{"formula": "diamond cubic Si", "sg": "Fd-3m", "case": "Zn on Si's site next to interstitial Cu, charge +1, spin 1, about C3v symmetry, nucleus: Si with 1 Zn at 2.27 Å and 3 Si at 2.33 Å, 4.11 Å from the atom with the most spin", "xc": "DD-PBE0 on HSE06 geometries", "remark": "the ground state is unsure; probably depends on the cell's size; the isotropic part lacks core polarization", "isotropic ²⁹Si hyperfine coupling a [MHz]": 4.54, "axial ²⁹Si hyperfine coupling b (A∥ = a + 2b) [MHz]": 0.87}
{"formula": "low quartz (SiO2)", "case": "oxygen interstitial, charge -1, spin 1/2, about C1 symmetry, nucleus: Si with 5 O at 1.64 to 1.80 Å, 1.7 Å from the atom with the most spin", "xc": "hybrid DFT (HSE06)", "remark": "the isotropic part lacks core polarization", "isotropic ²⁹Si hyperfine coupling a [MHz]": 51.9, "axial ²⁹Si hyperfine coupling b (A∥ = a + 2b) [MHz]": -1.77}
{"formula": "β-Si3N4", "case": "carbon dopant on a silicon site, charge +1, spin 1/2, about Cs symmetry, nucleus: Si with 4 N at 1.73 Å, 1.73 Å from the atom with the most spin", "xc": "hybrid DFT (HSE06)", "remark": "the isotropic part lacks core polarization", "isotropic ²⁹Si hyperfine coupling a [MHz]": 32.0, "axial ²⁹Si hyperfine coupling b (A∥ = a + 2b) [MHz]": 0.52}
{"formula": "4H-SiC", "sg": "P63mc", "case": "arsenic dopant on a silicon site paired with oxygen in an interstitial position, 4H polytype, charge 0, spin 1/2, on the quasi-cubic site of Si, about C1 symmetry, nucleus: Si with 4 C at 1.88 to 1.89 Å, 2.73 Å from the atom with the most spin", "xc": "hybrid DFT (HSE06)", "remark": "this charge is never the stable one; probably depends on the cell's size; rough, as it's sensitive to the k-mesh; the isotropic part lacks core polarization", "isotropic ²⁹Si hyperfine coupling a [MHz]": -26.3, "axial ²⁹Si hyperfine coupling b (A∥ = a + 2b) [MHz]": -1.84}